{"formula": "Y3AsS2", "sg": "#71", "case": "neutral vacancy on the sulfur sublattice, calculated in a cell of 30 atoms", "xc": "DFT (r2SCAN)", "average nearest-neighbor outward relaxation at the defect site [Å]": 0.032, "largest host-atom relaxation distance [Å]": 0.049}
{"formula": "InSbGeTe4", "sg": "#160", "case": "neutral vacancy on the antimony sublattice, 28-atom supercell, referenced to the pure elements", "xc": "PET-OMat-S (machine-learned potential)", "remark": "doubtful: it includes the strain energy of another functional's geometry", "E_f [eV]": 1.31}
{"formula": "BiMnSe3", "sg": "#11", "xc": "hybrid DFT (HSE06)", "magnetic moment per atom [μB/atom]": 0.76}
{"formula": "La5AsP3Sb", "sg": "Cm", "xc": "DFT (r2SCAN)", "density of states within about 0.4 eV of the Fermi energy [states/eV per atom]": 0.149}